DFT results

| Formula | Case | Theory | Remark | ε∞ along a | High-frequency relative permittivity ε∞ in the b direction | Electronic (ion-clamped) permittivity along c |
|---|---|---|---|---|---|---|
| PbTiO3 in its perovskite form | (111) orientation, film under -2% biaxial strain, in Cm, with pseudocubic a ≤ b ≤ c | LDA | the same calculation in PBEsol on the r2SCAN+rVV10 structure missed its lab check; functionals give different space groups; one mode may be slightly unstable | 7.80 | 7.80 | 7.75 |